clean 2×1-reconstructed Si(001) surface, band of the bend of CH bonded to three Si (2 modes per cell) at the reacting site after the step PH3(g) → PH2* + H* (at the two atoms of one dimer (bare Si and bare C)), A_cell = 2.4 nm² / PBEsol (remark: not checked against measurements; the product may have lower forms) / integrated IR absorption intensity per cell, polarised along the surface normal: 1.8 km/mol
amorphous SiO2 with 4.1 OH per nm², band of the rock of CH3 bonded to Si (the 2nd highest in wavenumber of 3 such; one mode per cell) at the reacting site before the step O-H* + O-SiMe2(NMe2)* → (O)2SiMe2* + HNMe2 (earlier: SiMe2(NMe2)2 binds at O-H and loses NMe2 as HNMe2), 1.5 nm² cell / r²SCAN+rVV10 (remark: not checked against measurements; one small patch, and a learned potential made the glass) / integrated IR absorption intensity per cell, polarised along the surface normal: 0.0 km/mol